Calculated properties

With LAK, we obtain for a neutral N-site vacancy (next to 6 Mo) in ordered W0.25Mo0.75N in P-6m2, hexagonal (32-atom simulation cell, with respect to the elemental phases) (remark: doubtful: it includes the strain energy of another functional's geometry) a formation enthalpy of 1.30 eV.
Calculations on a neutral Se-site vacancy (site 6 of 6) in ordered Cd0.5Hg0.5Se in P1, triclinic (24-atom simulation cell, with respect to the elemental phases) with DFT (PBE) (remark: doubtful: it includes the strain energy of another functional's geometry) yield a formation enthalpy of 1.45 eV.
With DFT (PBE), we obtain for a neutral Ge-site vacancy (site 2 of 5) in ordered Si0.5Ge0.5 in Imm2, orthorhombic (supercell of 30 atoms, under silicon-rich conditions) (remark: doubtful: it includes the strain energy of another functional's geometry) a formation enthalpy of 2.56 eV.
With DFT (r2SCAN), we obtain for a neutral Si-site vacancy in FeB-type TiSi (supercell of 32 atoms, under silicon-rich conditions) a formation enthalpy of 2.88 eV.
With DFT (PBEsol), we obtain for a neutral Bi-site vacancy in BiSbO4 in Cmmm, orthorhombic (24-atom simulation cell, with respect to the elemental phases) a formation enthalpy of 5.39 eV.
Calculations on a neutral Nb-site vacancy in ordered Ta0.75Nb0.25N in Cmm2, orthorhombic (32-atom simulation cell, with respect to the elemental phases) with DFT (r2SCAN) yield a formation enthalpy of 3.86 eV.
Calculations on neutral Mo on the Se site in MoNbS2Se2 in P-6m2, hexagonal (24-atom simulation cell, with respect to the elemental phases) with DFT (PBE) (remark: doubtful: it includes the strain energy of another functional's geometry) yield a formation enthalpy of 3.47 eV.
With DFT (PBE), we obtain for a neutral Zn-site vacancy in ordered Mg0.6Zn0.4O in C2/m, monoclinic (30-atom simulation cell, with respect to the elemental phases) a formation enthalpy of 4.43 eV.